Relaxed structures from a DFT study of Mg on Si's site at the 90° Shockley partial in Si (Fd-3m)

They can include metastable forms and reference structures, such as a clean host or a free molecule. Learned potentials proposed many of the starting structures, and made any amorphous part.

The defect in the dipole's cell (MgSi575, charge +2), relaxed in r2SCAN:
576
Lattice="18.8433 -18.9121 -0.0004 21.0148 18.9121 -0.0003 0 0 15.3992" pbc="T T T"
Si 16.434 -12.999 0.039
Si 23.075 -12.995 0.044
Si 18.654 -12.211 0.035
Si 25.251 -12.163 0.038
Si 11.926 -9.843 0.028
Si 7.476 -6.647 0.047
Si 9.707 -5.782 0.043
Si 30.704 5.819 0.048
Si 32.938 6.669 0.045
Si 26.257 9.066 -0.001
Si 28.495 9.868 0.029
Si 15.16 12.163 0.021
Si 21.753 12.213 0.032
Si 17.331 13.001 0.029
Si 23.968 13 0.043
Si 20.995 -16.154 0.094
Si 16.522 -15.363 0.075
Si 9.697 -3.368 0.064
Si 31.772 -2.877 0.13
Si 5.063 -2.746 0.102
Si 37.834 -0.404 0.122
Si 35.511 0.371 0.135
Si 35.314 2.744 0.079
Si 8.646 2.893 0.128
Si 30.696 3.406 0.073
Si 4.333 3.564 0.098
Si 17.215 15.36 0.076
Si 23.864 15.36 0.083
Si 19.396 16.161 0.077
Si 2.467 0.401 0.179
Si 4.728 -0.393 0.253
Si 9.091 0.616 0.529
Si 31.244 -0.625 0.64
Si 11.363 0.625 1.421
Si 29.009 -0.636 1.545
Si 15.753 -0.395 1.691
Si 26.413 -3.607 1.834
Si 13.152 -3.471 1.822
Si 19.905 -3.54 1.833
Si 28.619 -2.925 1.823
Si 15.454 -2.741 1.82
Si 22.141 -2.736 1.829
Si 22.404 -0.385 1.781
Si 18.018 0.391 1.757
Si 24.653 0.417 1.751
Si 18.294 2.741 1.815
Si 24.963 2.762 1.842
Si 11.777 2.906 1.783
Si 20.529 3.548 1.83
Si 13.992 3.591 1.802
Si 14.055 5.93 1.843
Si 21.938 -9.851 1.919
Si 15.289 -9.835 1.925
Si 28.519 -9.804 1.87
Si 17.522 -9.055 1.916
Si 24.135 -9.048 1.911
Si 30.74 -6.799 1.873
Si 17.559 -6.689 1.876
Si 24.156 -6.705 1.876
Si 13.086 -5.851 1.876
Si 19.792 -5.901 1.87
Si 26.36 -5.941 1.857
Si 27.253 3.516 1.865
Si 20.637 5.909 1.866
Si 27.33 5.889 1.897
Si 16.262 6.696 1.862
Si 22.868 6.702 1.878
Si 9.684 6.793 1.862
Si 16.283 9.043 1.9
Si 22.902 9.066 1.914
Si 11.904 9.798 1.871
Si 18.478 9.851 1.91
Si 25.131 9.853 1.928
Si 18.437 12.21 1.948
Si 17.669 -16.147 2.003
Si 19.874 -15.357 2.008
Si 13.082 -13.011 1.972
Si 19.771 -12.999 1.965
Si 15.309 -12.208 1.96
Si 21.972 -12.206 1.961
Si 10.813 -9.017 1.954
Si 10.828 -6.614 1.957
Si 32.918 -5.99 1.956
Si 6.319 -5.88 1.975
Si 32.859 -3.657 2.028
Si 6.244 -3.51 2.012
Si 34.982 -2.759 2.024
Si 8.467 -2.647 2.024
Si 38.944 0.398 2.048
Si 31.942 2.674 2.022
Si 5.434 2.766 2.032
Si 34.166 3.527 2.003
Si 7.565 3.657 2.038
Si 7.504 5.987 1.969
Si 29.589 6.648 1.963
Si 29.607 9.05 1.958
Si 25.108 12.223 1.961
Si 20.635 13.004 1.958
Si 20.519 15.364 1.998
Si 22.72 16.153 2.009
Si 1.363 -0.403 2.075
Si 34.59 -0.413 2.17
Si 5.805 0.421 2.197
Si 8.084 -0.312 2.387
Si 32.328 0.344 2.415
Si 12.38 -0.305 3.417
Si 28.027 0.325 3.508
Si 25.744 -0.396 3.639
Si 14.677 0.402 3.594
Si 25.419 -2.741 3.747
Si 12.028 -2.645 3.74
Si 19.089 -0.398 3.697
Si 21.341 0.411 3.712
Si 15.002 2.747 3.72
Si 17.226 3.53 3.743
Si 10.771 3.753 3.732
Si 18.634 -9.839 3.846
Si 25.222 -9.83 3.841
Si 27.42 -9.056 3.796
Si 14.167 -9.043 3.845
Si 20.85 -9.05 3.839
Si 14.199 -6.661 3.806
Si 20.883 -6.69 3.801
Si 27.423 -6.737 3.783
Si 29.643 -6.06 3.784
Si 16.453 -5.899 3.796
Si 23.097 -5.889 3.795
Si 29.647 -3.756 3.76
Si 16.557 -3.535 3.752
Si 23.201 -3.531 3.761
Si 18.819 -2.751 3.755
Si 28.393 2.671 3.763
Si 21.61 2.764 3.759
Si 23.867 3.557 3.77
Si 17.331 5.887 3.781
Si 23.97 5.92 3.805
Si 10.778 6.057 3.775
Si 12.998 6.732 3.773
Si 19.544 6.694 3.795
Si 26.22 6.695 3.823
Si 13.004 9.052 3.796
Si 19.577 9.055 3.829
Si 15.201 9.826 3.829
Si 21.79 9.849 3.842
Si 20.997 -16.153 3.937
Si 16.549 -15.347 3.927
Si 16.448 -12.985 3.889
Si 23.075 -12.995 3.892
Si 18.665 -12.202 3.885
Si 25.251 -12.164 3.887
Si 11.928 -9.839 3.877
Si 7.474 -6.641 3.897
Si 9.706 -5.78 3.893
Si 9.696 -3.366 3.915
Si 5.065 -2.746 3.947
Si 35.349 2.763 3.937
Si 30.722 3.398 3.914
Si 4.335 3.564 3.944
Si 30.713 5.813 3.894
Si 32.946 6.674 3.893
Si 26.254 9.073 3.854
Si 28.491 9.876 3.879
Si 15.172 12.162 3.872
Si 21.757 12.211 3.876
Si 17.345 12.997 3.881
Si 23.97 13 3.889
Si 17.243 15.353 3.933
Si 23.867 15.361 3.926
Si 19.42 16.161 3.937
Si 31.776 -2.89 3.962
Si 37.936 -0.393 4.013
Si 2.466 0.401 4.002
Si 8.643 2.893 3.978
Si 4.727 -0.393 4.088
Si 35.681 0.406 4.059
Si 31.332 -0.614 4.374
Si 9.086 0.616 4.38
Si 29.083 -0.617 5.331
Si 11.359 0.624 5.271
Si 15.756 -0.395 5.548
Si 22.431 -0.384 5.63
Si 18.021 0.393 5.619
Si 24.693 0.41 5.59
Si 11.775 2.905 5.633
Si 28.519 -9.804 5.718
Si 30.741 -6.793 5.716
Si 17.561 -6.686 5.726
Si 24.166 -6.694 5.724
Si 19.794 -5.898 5.721
Si 26.372 -5.927 5.703
Si 13.087 -5.849 5.727
Si 26.437 -3.588 5.672
Si 13.153 -3.469 5.674
Si 19.906 -3.537 5.686
Si 28.651 -2.9 5.659
Si 15.456 -2.74 5.673
Si 22.142 -2.733 5.683
Si 18.293 2.744 5.671
Si 24.978 2.758 5.686
Si 20.527 3.549 5.688
Si 27.275 3.498 5.693
Si 13.99 3.59 5.652
Si 14.054 5.93 5.694
Si 20.635 5.91 5.721
Si 27.339 5.879 5.738
Si 16.264 6.687 5.708
Si 22.866 6.703 5.734
Si 9.682 6.793 5.711
Si 16.291 9.029 5.741
Si 11.904 9.803 5.717
Si 13.089 -13.006 5.821
Si 19.783 -12.989 5.816
Si 15.317 -12.203 5.809
Si 21.982 -12.198 5.811
Si 15.293 -9.83 5.774
Si 21.945 -9.843 5.769
Si 17.525 -9.051 5.766
Si 10.815 -9.012 5.803
Si 24.142 -9.039 5.76
Si 10.829 -6.61 5.806
Si 32.923 -5.99 5.801
Si 6.316 -5.877 5.827
Si 7.502 5.987 5.819
Si 29.592 6.659 5.8
Si 22.9 9.068 5.768
Si 29.607 9.057 5.801
Si 18.484 9.844 5.758
Si 25.129 9.857 5.782
Si 18.452 12.2 5.794
Si 25.105 12.227 5.814
Si 20.648 12.997 5.807
Si 20.543 15.354 5.847
Si 17.697 -16.136 5.855
Si 19.895 -15.347 5.858
Si 32.864 -3.655 5.868
Si 6.239 -3.507 5.864
Si 34.993 -2.759 5.864
Si 8.463 -2.646 5.875
Si 1.429 -0.4 5.932
Si 39.053 0.419 5.906
Si 31.959 2.664 5.862
Si 5.427 2.766 5.883
Si 34.181 3.533 5.851
Si 7.561 3.656 5.889
Si 22.739 16.151 5.861
Si 34.629 -0.408 6.016
Si 5.787 0.419 6.047
Si 8.073 -0.312 6.236
Si 32.345 0.321 6.206
Si 12.375 -0.305 7.267
Si 28.096 0.335 7.332
Si 14.671 0.403 7.443
Si 25.799 -0.395 7.481
Si 27.424 -9.05 7.644
Si 27.431 -6.729 7.629
Si 29.652 -6.047 7.629
Si 16.457 -5.897 7.647
Si 23.105 -5.884 7.644
Si 29.666 -3.739 7.601
Si 16.562 -3.532 7.605
Si 23.216 -3.525 7.608
Si 18.826 -2.748 7.609
Si 25.44 -2.737 7.591
Si 12.026 -2.645 7.59
Si 19.112 -0.398 7.553
Si 21.378 0.407 7.57
Si 15 2.747 7.571
Si 28.415 2.684 7.606
Si 21.622 2.761 7.61
Si 17.223 3.535 7.596
Si 23.882 3.548 7.619
Si 10.769 3.753 7.582
Si 17.328 5.894 7.636
Si 10.776 6.058 7.625
Si 12.996 6.735 7.623
Si 19.542 6.697 7.648
Si 13 9.058 7.646
Si 16.459 -12.975 7.738
Si 23.076 -12.993 7.745
Si 18.674 -12.195 7.735
Si 25.252 -12.16 7.737
Si 11.932 -9.831 7.726
Si 18.64 -9.833 7.696
Si 25.225 -9.826 7.69
Si 14.172 -9.037 7.695
Si 20.855 -9.045 7.689
Si 14.202 -6.657 7.657
Si 20.89 -6.684 7.651
Si 7.473 -6.642 7.747
Si 9.706 -5.78 7.743
Si 30.734 3.437 7.731
Si 30.718 5.839 7.729
Si 23.977 5.913 7.655
Si 26.228 6.684 7.668
Si 32.955 6.685 7.74
Si 19.575 9.058 7.684
Si 26.257 9.066 7.702
Si 15.209 9.803 7.667
Si 21.788 9.852 7.697
Si 28.492 9.874 7.727
Si 15.189 12.131 7.699
Si 21.755 12.214 7.734
Si 17.355 12.987 7.721
Si 23.969 13.002 7.745
Si 20.996 -16.151 7.797
Si 16.568 -15.336 7.774
Si 9.694 -3.366 7.765
Si 31.803 -2.891 7.811
Si 5.064 -2.745 7.804
Si 38.009 -0.393 7.829
Si 35.793 0.427 7.849
Si 35.375 2.774 7.778
Si 8.641 2.893 7.827
Si 4.335 3.566 7.8
Si 17.259 15.342 7.766
Si 23.866 15.362 7.787
Si 19.436 16.155 7.775
Si 2.467 0.402 7.884
Si 4.727 -0.391 7.956
Si 31.412 -0.601 8.217
Si 9.082 0.616 8.229
Si 11.355 0.625 9.12
Si 29.142 -0.629 9.173
Si 15.752 -0.395 9.392
Si 26.449 -3.589 9.519
Si 13.152 -3.469 9.523
Si 19.92 -3.533 9.537
Si 28.664 -2.905 9.513
Si 15.453 -2.74 9.521
Si 22.163 -2.732 9.535
Si 22.482 -0.386 9.492
Si 18.017 0.393 9.46
Si 24.775 0.4 9.458
Si 18.294 2.744 9.518
Si 24.996 2.754 9.539
Si 11.773 2.906 9.482
Si 27.289 3.491 9.541
Si 13.989 3.592 9.501
Si 20.529 3.55 9.533
Si 14.053 5.932 9.543
Si 15.3 -9.819 9.625
Si 21.944 -9.844 9.62
Si 28.518 -9.8 9.568
Si 17.531 -9.045 9.617
Si 24.143 -9.04 9.61
Si 30.737 -6.778 9.57
Si 17.567 -6.68 9.577
Si 24.169 -6.694 9.573
Si 32.946 -6.044 9.623
Si 19.802 -5.895 9.572
Si 26.376 -5.928 9.55
Si 13.086 -5.849 9.577
Si 20.637 5.911 9.569
Si 27.346 5.874 9.588
Si 16.26 6.697 9.564
Si 22.868 6.703 9.581
Si 29.596 6.656 9.647
Si 9.683 6.795 9.561
Si 16.284 9.044 9.603
Si 22.902 9.067 9.617
Si 11.901 9.812 9.569
Si 18.48 9.85 9.613
Si 25.131 9.854 9.63
Si 17.678 -16.144 9.716
Si 19.882 -15.353 9.715
Si 13.106 -12.98 9.669
Si 19.776 -12.994 9.669
Si 15.33 -12.189 9.659
Si 21.978 -12.201 9.663
Si 10.815 -9.013 9.653
Si 10.828 -6.611 9.656
Si 6.318 -5.88 9.678
Si 32.891 -3.728 9.683
Si 6.242 -3.509 9.716
Si 35 -2.774 9.683
Si 8.464 -2.646 9.726
Si 31.989 2.744 9.653
Si 5.432 2.767 9.735
Si 34.211 3.566 9.692
Si 7.564 3.658 9.74
Si 7.503 5.989 9.669
Si 29.608 9.055 9.651
Si 18.44 12.207 9.652
Si 25.107 12.225 9.664
Si 20.639 13.002 9.664
Si 20.526 15.361 9.709
Si 22.726 16.154 9.72
Si 1.391 -0.399 9.807
Si 34.772 -0.402 9.768
Si 38.989 0.404 9.8
Si 32.633 0.486 9.831
Si 5.797 0.421 9.905
Si 8.079 -0.312 10.091
Si 12.376 -0.304 11.115
Si 28.242 0.317 11.278
Si 14.671 0.404 11.29
Si 12.026 -2.645 11.439
Si 19.101 -0.398 11.389
Si 25.876 -0.423 11.372
Si 21.362 0.409 11.397
Si 15.001 2.748 11.418
Si 17.223 3.535 11.443
Si 10.771 3.754 11.432
Si 18.634 -9.841 11.547
Si 25.221 -9.828 11.541
Si 27.42 -9.054 11.495
Si 14.17 -9.04 11.546
Si 20.853 -9.049 11.54
Si 14.201 -6.659 11.507
Si 20.892 -6.687 11.502
Si 27.422 -6.734 11.481
Si 29.633 -6.04 11.487
Si 16.456 -5.898 11.496
Si 23.111 -5.886 11.496
Si 29.684 -3.727 11.462
Si 16.56 -3.534 11.451
Si 23.229 -3.528 11.464
Si 25.467 -2.752 11.453
Si 18.823 -2.749 11.453
Mg 31.047 -0.543 11.456
Si 28.437 2.688 11.458
Si 21.621 2.762 11.454
Si 23.882 3.552 11.461
Si 17.329 5.894 11.485
Si 23.977 5.916 11.501
Si 10.776 6.059 11.474
Si 12.996 6.736 11.471
Si 19.542 6.698 11.496
Si 26.229 6.685 11.514
Si 12.998 9.058 11.493
Si 19.574 9.059 11.534
Si 15.198 9.826 11.534
Si 21.788 9.851 11.545
Si 20.996 -16.153 11.648
Si 16.534 -15.358 11.633
Si 16.441 -12.992 11.593
Si 23.075 -12.994 11.595
Si 18.661 -12.205 11.588
Si 25.251 -12.162 11.588
Si 11.932 -9.833 11.577
Si 7.475 -6.646 11.598
Si 9.706 -5.781 11.594
Si 9.695 -3.367 11.615
Si 31.839 -2.958 11.571
Si 35.325 2.748 11.642
Si 30.747 3.427 11.571
Si 4.335 3.564 11.65
Si 30.721 5.834 11.577
Si 32.951 6.683 11.588
Si 26.258 9.066 11.55
Si 28.495 9.87 11.579
Si 15.164 12.164 11.579
Si 21.753 12.213 11.583
Si 17.337 12.998 11.58
Si 23.969 13.001 11.594
Si 17.221 15.355 11.624
Si 23.864 15.361 11.636
Si 19.403 16.158 11.641
Si 5.063 -2.746 11.654
Si 37.899 -0.399 11.739
Si 2.467 0.401 11.736
Si 8.644 2.894 11.677
Si 4.727 -0.393 11.806
Si 35.613 0.381 11.787
Si 9.087 0.617 12.08
Si 11.36 0.625 12.97
Si 15.753 -0.394 13.239
Si 29.17 -0.529 13.343
Si 22.441 -0.387 13.313
Si 18.017 0.393 13.305
Si 24.714 0.405 13.27
Si 11.776 2.907 13.331
Si 28.514 -9.805 13.418
Si 30.724 -6.794 13.413
Si 17.557 -6.694 13.425
Si 24.178 -6.685 13.427
Si 19.793 -5.904 13.419
Si 26.39 -5.912 13.408
Si 13.086 -5.85 13.426
Si 26.488 -3.566 13.389
Si 13.152 -3.47 13.372
Si 19.909 -3.541 13.381
Si 28.721 -2.86 13.394
Si 15.454 -2.74 13.369
Si 22.148 -2.737 13.377
Si 18.294 2.744 13.366
Si 24.988 2.755 13.379
Si 20.529 3.55 13.38
Si 27.285 3.495 13.389
Si 13.991 3.592 13.35
Si 14.054 5.932 13.392
Si 20.637 5.911 13.417
Si 27.343 5.876 13.434
Si 16.261 6.696 13.413
Si 22.868 6.703 13.428
Si 9.682 6.792 13.411
Si 11.899 9.801 13.417
Si 13.055 -13.038 13.52
Si 19.776 -12.994 13.518
Si 15.291 -12.228 13.51
Si 21.978 -12.2 13.513
Si 15.281 -9.848 13.475
Si 21.946 -9.842 13.47
Si 17.516 -9.062 13.466
Si 10.815 -9.016 13.504
Si 24.146 -9.034 13.462
Si 10.828 -6.613 13.506
Si 32.9 -5.985 13.507
Si 6.318 -5.881 13.528
Si 7.502 5.986 13.519
Si 29.598 6.645 13.502
Si 16.283 9.042 13.453
Si 29.61 9.048 13.504
Si 22.901 9.067 13.466
Si 18.478 9.852 13.461
Si 25.131 9.853 13.478
Si 18.437 12.211 13.502
Si 25.107 12.224 13.513
Si 20.637 13.001 13.512
Si 17.676 -16.145 13.563
Si 19.88 -15.353 13.562
Si 32.815 -3.646 13.557
Si 6.242 -3.51 13.565
Si 34.947 -2.766 13.554
Si 8.465 -2.647 13.576
Si 34.331 -0.467 13.631
Si 38.988 0.405 13.642
Si 31.86 2.648 13.556
Si 5.432 2.766 13.585
Si 34.123 3.484 13.551
Si 7.564 3.656 13.59
Si 20.521 15.358 13.554
Si 22.722 16.151 13.566
Si 1.388 -0.403 13.652
Si 5.798 0.42 13.753
Si 8.081 -0.312 13.94
Si 31.838 0.278 13.94
Si 12.378 -0.305 14.964
Si 14.674 0.403 15.14
Si 27.957 0.368 15.15
Si 19.097 -0.399 15.235
Si 25.702 -0.403 15.212
Si 21.356 0.409 15.243
Si 27.42 -9.056 15.347
Si 20.882 -6.694 15.35
Si 27.425 -6.737 15.337
Si 29.646 -6.07 15.34
Si 16.453 -5.901 15.345
Si 23.097 -5.893 15.344
Si 29.657 -3.767 15.337
Si 16.558 -3.536 15.3
Si 23.205 -3.536 15.307
Si 18.821 -2.752 15.301
Si 25.429 -2.751 15.295
Si 12.027 -2.645 15.288
Si 15.002 2.748 15.268
Si 28.368 2.701 15.341
Si 21.618 2.761 15.302
Si 17.225 3.534 15.292
Si 23.878 3.551 15.308
Si 10.773 3.753 15.282
Si 17.329 5.893 15.334
Si 23.976 5.915 15.348
Si 10.777 6.058 15.324
Si 12.997 6.733 15.322
Si 19.542 6.697 15.345
Si 12.998 9.055 15.343
Si 18.629 -9.847 15.395
Si 25.222 -9.83 15.392
Si 20.846 -9.054 15.388
Si 14.165 -9.046 15.395
Si 14.198 -6.664 15.355
Si 26.227 6.686 15.364
Si 19.574 9.059 15.382
Si 15.197 9.826 15.379
Si 21.788 9.851 15.394
